Calculated properties

## NaNi(SO4)F·2H2O (No. 11)
r²SCAN+U results
isochoric specific heat capacity (298 K): 0.886 J g⁻¹ K⁻¹